Simulation summary

Crystal	Space group	Method	Enthalpy of formation [eV per atom]	lab value
YNi$_4$Si	Cmmm, orthorhombic	r2SCAN	-0.59	-
BeZnGe2As4	I-42m	r2SCAN	-0.22	-
beta-pyrochlore RbOs$_2$O$_6$	-	r2SCAN	-1.34	-
phi-AgIn$_2$	-	r2SCAN	-0.05	-
NaCl-type lutetium monotelluride	-	r²SCAN+rVV10	-1.26	-
hexagonal GST-147	-	r²SCAN+D4	-0.11	formation enthalpy = -135.32 kJ/mol (layered tetradymite-like, 298 K, silver-saturated, extrapolated from 455-505 K, EMF of galvanic cells)
TaAlB	Cmcm	r2SCAN	-0.55	-
ZrNi$_2$Si$_3$	I4/mmm, tetragonal	r2SCAN	-0.71	-
K$_2$HfO$_3$	Pnma, orthorhombic	PBEsol	-2.54	-
MnFe$_2$Co$_3$	P4/mmm, tetragonal	r2SCAN	-0.23	-
MnFeAl$_4$	P4/mmm, tetragonal	r2SCAN	-0.23	-
PbGa2O4	Ama2	r2SCAN	-1.85	-
TlIn2GaSe4	I222	r2SCAN	-0.63	-
ε-FeSi-type nickel monosilicide	-	r2SCAN	-0.37	NiSi (Pnma): formation enthalpy = -89.6 kJ/mol (298 K)
SrCd$_2$Ga$_2$	I4/mmm, tetragonal	r2SCAN	-0.41	-
alpha-zirconium	-	r2SCAN	0.01	-